Q: What does transition-state theory on ωB97M-V//r2SCAN+rVV10 give for the reaction N-H* + MoO2Cl2 → N-MoO2Cl* + HCl at a full inhibitor layer of benzotriazole (bound by benzotriazole + NH2* → C6H4N3* + NH3; 3.4 per nm²) on non-crystalline Si3N4 with 4.3 surface NH2 and 4.3 surface NH per square nanometer (1.16 nm² supercell, gas pressure 10 Pa) (remark: not checked against measurements; a higher saddle may lie on the way; an unconfirmed saddle; its edge-sharing tetrahedra may be unusually reactive; one patch of a glass that a learned potential made; the slab has a lower form; with estimated vibrations)?
A: The base-10 logarithm of the unimolecular rate constant from the adsorbed state in s⁻¹ at 400 °C is -1.5.

Q: What does transition-state theory on optB88-vdW//r2SCAN+rVV10 give for the reaction [C2H3O2]* + Ru(cymene)(chd) → [C2H3O2]Ru(cymene)* + chd (Ru(cymene)(chd) = (1,3-cyclohexadiene)(p-cymene)ruthenium) at a full inhibitor layer of acetic acid (bound by AcOH + OH* → C2H3O2* + H2O; 0.7 per nm²) on model SiOCH: methylated a-SiO2, 2.8 Si-CH3 nm⁻², 1.4 OH nm⁻² (1.45 nm² supercell, gas pressure 10 Pa) (remark: not checked against measurements; from a constrained structure, not a true saddle; one patch of a glass that a learned potential made; the constraint may raise the top; the slab may have a lower form; the true top may be higher; with estimated vibrations)?
A: The base-10 logarithm of the unimolecular rate constant from the adsorbed state in s⁻¹ at 250 °C is -17.7.